HISS gives the (1 1 0) facet of CoGa2Ir (space group P4/mmm) (8.3 Å thick layer) (remark: doubtful: it includes the strain energy of another functional's geometry) a surface energy per unit area of 1.12 J m⁻². SCAN+rVV10 predicts that the (0 1 0) facet of CdN2Si (space group Pna21) (6.7 Å thick layer) (remark: doubtful: it includes the strain energy of another functional's geometry) has a surface energy per unit area of 2.08 J m⁻². r²SCAN+SOC gives the (1 1 0) facet of La5SiTe4 (space group I4/m) (14.2 Å thick layer) (remark: doubtful: it includes the strain energy of another functional's geometry) a surface energy per unit area of 0.60 J m⁻². MACE-MPA-0 (machine-learned potential) predicts that the (11-20) facet of CoNi3Pd3 (space group R3m) (6.5 Å thick layer) has a surface energy per unit area of 1.77 J m⁻². r2SCAN predicts that the (0 0 1) facet of Ag2Pd5 (space group C2/c) (7.1 Å thick layer) has a surface energy per unit area of 1.64 J m⁻². HSE06 predicts that the (1 1 0) facet of Ni2VZn (space group P4/mmm) (5.4 Å thick layer) (remark: doubtful: it includes the strain energy of another functional's geometry) has a surface energy per unit area of 2.22 J m⁻². LDA gives the (1 0 0) facet of Al3As5BGa (space group Imm2) (7.7 Å thick layer) (remark: doubtful: it includes the strain energy of another functional's geometry) a surface energy per unit area of 0.89 J m⁻². r²SCAN+rVV10 gives the (0 0 1) facet of CdNa2Se4Si (space group I-42m) (9.9 Å thick layer) a surface energy per unit area of 0.88 J m⁻². MS-B86bl predicts that the (1 1 0) facet of IrNbTaTi (space group F-43m) (11.2 Å thick layer) (remark: doubtful: it includes the strain energy of another functional's geometry) has a surface energy per unit area of 2.54 J m⁻². HSE06 gives the (0 1 0) facet of PbSSeSn (space group Cm) (6.3 Å thick layer) a surface energy per unit area of 0.35 J m⁻². PET-OMat-S (machine-learned potential) predicts that the (0 1 0) facet of BiCaRh (space group Pnma) (7.0 Å thick layer) has a surface energy per unit area of 0.73 J m⁻². GAM gives the (0 0 1) facet of Br3CsZn (space group C2/m) (17.4 Å thick layer) (remark: doubtful: it includes the strain energy of another functional's geometry) a surface energy per unit area of 0.08 J m⁻².